| Compound | Space group | Theory | Density [g/cm³] | Cohesive energy [eV/atom] |
|---|---|---|---|---|
| F1 N3 O1 Si3 | Pm | r2SCAN | 2.43 | 5.93 |